Crystal & Space group & System & Method & Remark & Result \\
\hline
BiNbC₂ & R3m, #160 & two-dimensional (2D) nanosheet, thickness 1 layer & optB88-vdW & doubtful & ionization energy 6.02 eV \\
cobalt(III) bromide (CoBr₃) & P6₃/mcm, #193 & - & PET-OMat-S (machine-learned potential) & doubtful: it includes the strain energy of another functional's geometry & formation energy -0.50 eV per atom \\
RhIrO₄(010) slab & Cmmm, #65 & t_film = 12.7 Å & MACE-MPA-0 (machine-learned potential) & - & surface energy 0.80 J/m² \\
KLaTi₂O₆ & Amm2, #38 & substitutional phosphorus on the oxygen site (site 1 of 3), 8.33% P doping & PBE & doubtful: the moment doesn't fit the electron count, so bands are partly filled on this k-mesh & net spin moment of the cell 0.890 μB; largest spin moment on one atom 0.301 μB \\
HZO (HfZrO₄) & Pc, #7 & - & PBEsol & - & theoretical widest gap near the Fermi level 3.812 eV; theoretical gap between filled and empty levels 3.812 eV \\
Sn₂Mo₂SSe₇ & P3m1, #156 & neutral selenium vacancy defect (site 2 of 7), supercell size: 36 atoms, reference: pure elements & vdW-DF-C09 & doubtful: it includes the strain energy of another functional's geometry & formation energy 2.81 eV \\
sodium orthovanadate (Na₃VO₄) & I4̄2m, #121 & (100) surface, t_film = 5.0 Å & PBEsol & - & ionization energy 4.56 eV \\
Tl₂ZnGeSe₄ & I4̄2m, #121 & - & PBEsol & doubtful: the gap is so narrow that the bands may be inverted & electron effective mass 0.35 electron masses \\